Computed values

Ta2NbMo8 (C2/m) by PBEsol -> DOS near EF (about ±0.4 eV) 0.528 states/eV per atom, Voigt–Reuss–Hill shear modulus 111.2 GPa, Hill Young's modulus EH 291.8 GPa, Poisson's ratio (Voigt–Reuss–Hill average) 0.312, isotropic aggregate VP 5.915 km/s, polycrystalline shear wave velocity 3.093 km/s
Sc9Hf6As2N10 (Cm), far configuration by r²SCAN -> DOS near EF (about ±0.4 eV) 0.315 states/eV per atom
TiSi3TaC5 (P3m1), boron-for-carbon substitution (BC) (site 2 of 5), 1-in-20 replacement by HLE17 -> DOS near EF (about ±0.4 eV) 0.206 states/eV per atom
MnFe4Co3 (R-3m), chromium-for-manganese substitution (CrMn), 1-in-4 replacement by r²SCAN+rVV10 -> DOS near EF (about ±0.4 eV) 0.448 states/eV per atom, spin polarization near EF -4.57 %, total magnetic moment per cell 73.16 μ_B, largest local magnetic moment (spin contribution) 3.273 μ_B
CsCl-type ruthenium aluminide, manganese-for-aluminum substitution (MnAl), 1-in-16 replacement by r²SCAN -> DOS near EF (about ±0.4 eV) 0.724 states/eV per atom, spin polarization near EF 6.76 %, largest local magnetic moment (spin contribution) 3.053 μ_B
CaZn4Si3 (P4/mmm), As substituting for Si (5-fold site), 16.7% As by SCAN+rVV10 -> DOS near EF (about ±0.4 eV) 0.197 states/eV per atom
Zr3Ni4Si2 (P31m), neutral vacancy on the nickel sublattice (VNi) (12-fold site), cell size N_atoms = 27 by r²SCAN -> DOS near EF (about ±0.4 eV) 0.742 states/eV per atom
Mn3Fe6Pt2Pd (Pmm2), iridium-for-platinum substitution (IrPt) (next to 6 Fe, 6 Mn, 1 Pd and 1 Pt), 1-in-4 replacement by MGGAC -> DOS near EF (about ±0.4 eV) 0.632 states/eV per atom, spin polarization near EF -53.09 %, total magnetic moment per cell 61.17 μ_B, largest local magnetic moment (spin contribution) 3.922 μ_B
Ti2Ir3Pt3 (Pmmm) by PBEsol -> DOS near EF (about ±0.4 eV) 0.469 states/eV per atom
TaWMo5 (I4mm) by HSE06 -> DOS near EF (about ±0.4 eV) 0.346 states/eV per atom
TaS2 (R-3m), V substituting for Ta, 1 in 8 by rVV10 (remark: doubtful) -> DOS near EF (about ±0.4 eV) 0.479 states/eV per atom, total magnetic moment per cell 2.335 μ_B, largest local magnetic moment (spin contribution) 1.582 μ_B
MnFe4Pt4Ni (P4mm), Ru substituting for Fe (site 2 of 4), 25% Ru by r²SCAN (remark: not the ground state; doubtful) -> DOS near EF (about ±0.4 eV) 0.727 states/eV per atom, spin polarization near EF -40.60 %, total magnetic moment per cell 13.78 μ_B, largest local magnetic moment (spin contribution) 3.879 μ_B
Zr2Rh2Au (P4/mbm), titanium-for-zirconium substitution (TiZr), 1-in-12 replacement by r²SCAN -> DOS near EF (about ±0.4 eV) 0.645 states/eV per atom
MgLaCu (P-62m), neutral vacancy on the lanthanum sublattice (VLa), cell size N_atoms = 27 by N12 -> DOS near EF (about ±0.4 eV) 0.959 states/eV per atom
W3MoN4 (Pmn21), neutral N vacancy (next to 1 Mo and 5 W), 32-atom cell by PBEsol -> DOS near EF (about ±0.4 eV) 0.447 states/eV per atom
NiAgCu2 (I4/mmm), neutral copper-on-silver antisite defect (CuAg), cell size N_atoms = 32 by PBEsol -> DOS near EF (about ±0.4 eV) 0.662 states/eV per atom
Zr4FeCo (I422) by SOGGA -> DOS near EF (about ±0.4 eV) 1.080 states/eV per atom
W2N (ditungsten nitride) (P6_3/mmc), neutral xenon in an interstitial position (Xe_i), cell size N_atoms = 24 by r²SCAN+SOC -> DOS near EF (about ±0.4 eV) 0.361 states/eV per atom
Ca6MoO8 (I4/mmm), copper-for-calcium substitution (CuCa), 1-in-12 replacement by WC -> DOS near EF (about ±0.4 eV) 0.268 states/eV per atom, spin polarization near EF 88.18 %, total magnetic moment per cell 3 μ_B, largest local magnetic moment (spin contribution) 1.325 μ_B
Pt2B (P63/mmc), Sb substituting for Pt, 1 in 16 by BLYP -> DOS near EF (about ±0.4 eV) 0.382 states/eV per atom
BaPdP (P-6m2), neutral Ba-on-Pd antisite, 24-atom cell by r²SCAN (remark: doubtful) -> DOS near EF (about ±0.4 eV) 0.336 states/eV per atom
Y3Sn2Ge2 (Cmcm) by PBEsol -> DOS near EF (about ±0.4 eV) 0.385 states/eV per atom, enthalpy of mixing ΔH_mix from the Cmcm end members Y3Ge4 and Y3Sn4 -2.230 meV atom⁻¹
KTlAu2Te2 (P-3m1), neutral vacancy on the thallium sublattice (VTl), cell size N_atoms = 24 by optB88-vdW -> DOS near EF (about ±0.4 eV) 0.141 states/eV per atom
MoWRh4 (P-1) by r²SCAN+SOC -> DOS near EF (about ±0.4 eV) 0.719 states/eV per atom